Calculated properties

| compound | symmetry | case | method | remark | result |
|---|---|---|---|---|---|
| α-Al₂O₃ | R-3c, #167 | Ca substituting for Al paired with F substituting for O (Ca_{Al}–F_{O}), charge -1, spin 1/2, about C1 symmetry, nucleus: O with 4 Al at 1.86 to 2.02 Å, 2.02 Å from the atom with the most spin | PBEsol on HSE06 geometries | this charge is never the stable one | isotropic hyperfine parameter a for ¹⁷O -64.3 MHz; A_dip(¹⁷O) (A∥ = A_iso + 2A_dip) -4.27 MHz; ¹⁷O nuclear quadrupole coupling e²Qq/h 2.24 MHz; atomic spin population (Voronoi partitioning) 0.036 electrons |
| monoclinic ZrO₂ | - | Cl substituting for O paired with F substituting for O (Cl_{O}–F_{O}), charge -1, spin 1/2, on the O site with 3 Zr at a mean 2.09 Å and the O site with 3 Zr at a mean 2.09 Å, about C1 symmetry, nucleus: O with 4 Zr at 2.10 to 2.29 Å, 2.1 Å from the atom with the most spin | HSE06 | this charge is never the stable one | isotropic hyperfine parameter a for ¹⁷O 0.54 MHz; A_dip(¹⁷O) (A∥ = A_iso + 2A_dip) -6.72 MHz; ¹⁷O nuclear quadrupole coupling e²Qq/h 0.43 MHz; EFG asymmetry (V_xx − V_yy)/V_zz 0.40; atomic spin population (Voronoi partitioning) 0.073 electrons; local p-channel spin population (PAW-sphere projection) 0.017 electrons |
| HfSiO₄ | I4₁/amd, #141 | Co substituting for Hf (Co_{Hf}), charge -3, spin 1, about C2v symmetry, nucleus: O with 1 Si at 1.63 Å and 2 Hf at 2.05 to 2.38 Å, 4.57 Å from the atom with the most spin, mean of 2 alike | PBEsol on HSE06 geometries | - | isotropic hyperfine parameter a for ¹⁷O -1.98 MHz; A_dip(¹⁷O) (A∥ = A_iso + 2A_dip) -0.24 MHz; ¹⁷O nuclear quadrupole coupling e²Qq/h -2.63 MHz; atomic spin population (Voronoi partitioning) 0.002 electrons |
| tetragonal SrTiO3 | I4/mcm | Rh on Ti's site, charge +1, spin 1, about C1 symmetry, nucleus: O with 1 Rh at 1.95 Å, 1 Ti at 2.02 Å and 3 Sr at 2.69 to 2.77 Å, 1.95 Å from the atom with the most spin, mean of 2 alike | PBEsol on HSE06 geometries | some of the distortion may be the host's own | isotropic hyperfine parameter a for ¹⁷O -1.06 MHz; A_dip(¹⁷O) (A∥ = A_iso + 2A_dip) -5.19 MHz; ¹⁷O nuclear quadrupole coupling e²Qq/h -5.96 MHz; atomic spin population (Voronoi partitioning) 0.063 electrons |
| α-quartz SiO2 | P3221 | N on O's site next to S on O's site, charge 0, spin 1/2, about C1 symmetry, nucleus: O with 2 Si at 1.61 to 1.62 Å, 3.12 Å from the atom with the most spin | r²SCAN on HSE06 geometries | in a test radical the isotropic part was over 25% off the all-electron value | isotropic hyperfine parameter a for ¹⁷O -3.49 MHz; A_dip(¹⁷O) (A∥ = A_iso + 2A_dip) -1.28 MHz |
| rocksalt MgO | - | F substituting for O paired with Ti substituting for Mg (F_{O}–Ti_{Mg}), charge 0, spin 3/2, about Cs symmetry, nucleus: O with 6 Mg at 2.09 to 2.11 Å, 3.58 Å from the atom with the most spin | HSE06 | - | isotropic hyperfine parameter a for ¹⁷O -17.1 MHz; A_dip(¹⁷O) (A∥ = A_iso + 2A_dip) -1.23 MHz; ¹⁷O nuclear quadrupole coupling e²Qq/h 0.27 MHz; EFG asymmetry (V_xx − V_yy)/V_zz 0.31; atomic spin population (Voronoi partitioning) 0.033 electrons; integrated s spin density inside the atomic PAW sphere 0.005 electrons |
| beta-Ga2O3 | C2/m | In on Ga's site next to S on O's site, charge +1, spin 1/2, on the O site with 3 Ga at a mean 1.91 Å and the Ga site with 6 O at a mean 2.00 Å, about C1 symmetry, nucleus: O with 3 Ga at 1.89 to 2.09 Å, 2.39 Å from the atom with the most spin | PBEsol on HSE06 geometries | this charge is never the stable one | isotropic hyperfine parameter a for ¹⁷O -72.2 MHz; A_dip(¹⁷O) (A∥ = A_iso + 2A_dip) -49.3 MHz; atomic spin population (Voronoi partitioning) 0.315 electrons |
| HfZrO4 | Pc | La on Zr's site next to W on Hf's site, polar orthorhombic phase, Hf and Zr in alternate (001) planes, charge -1, spin 1, about C1 symmetry, nucleus: O with 1 W at 2.06 Å, 1 Hf at 2.15 Å and 1 Zr at 2.17 Å, 2.06 Å from the atom with the most spin | HSE06 | - | isotropic hyperfine parameter a for ¹⁷O 2.20 MHz; A_dip(¹⁷O) (A∥ = A_iso + 2A_dip) 2.28 MHz; ¹⁷O nuclear quadrupole coupling e²Qq/h 2.87 MHz; EFG asymmetry (V_xx − V_yy)/V_zz 0.86; atomic spin population (Voronoi partitioning) 0.070 electrons; integrated s spin density inside the atomic PAW sphere -0.001 electrons |
| monoclinic HfO2 | P21/c | La on Hf's site next to interstitial Li, charge +2, spin 1, about C1 symmetry, nucleus: O with 3 Hf at 2.11 to 2.26 Å, 1 O at 2.22 Å and 1 Li at 2.26 Å, 2.22 Å from the atom with the most spin | r²SCAN on HSE06 geometries | in a test radical the isotropic part was over 25% off the all-electron value | isotropic hyperfine parameter a for ¹⁷O -39.3 MHz; A_dip(¹⁷O) (A∥ = A_iso + 2A_dip) -32.3 MHz |
| rutile TiO₂ | - | Os substituting for Ti (Os_{Ti}), charge +1, spin 3/2, about D2h symmetry, nucleus: O with 3 Ti at 1.89 to 2.01 Å, 4.61 Å from the atom with the most spin, mean of 4 alike | DD-PBE0 on HSE06 geometries | - | isotropic hyperfine parameter a for ¹⁷O -0.28 MHz; A_dip(¹⁷O) (A∥ = A_iso + 2A_dip) -0.20 MHz; atomic spin population (Voronoi partitioning) 0.002 electrons |
| cubic Y₂O₃ | Ia-3, #206 | Si substituting for Y paired with an O-site vacancy (Si_{Y}–V_{O}), charge +2, spin 1/2, on the Y site with 6 O at a mean 2.28 Å, about C1 symmetry, nucleus: O with 4 Y at 2.20 to 2.36 Å, 6.06 Å from the atom with the most spin | PBEsol on HSE06 geometries | - | isotropic hyperfine parameter a for ¹⁷O -12.2 MHz; A_dip(¹⁷O) (A∥ = A_iso + 2A_dip) -1.36 MHz; ¹⁷O nuclear quadrupole coupling e²Qq/h -0.72 MHz; atomic spin population (Voronoi partitioning) 0.011 electrons |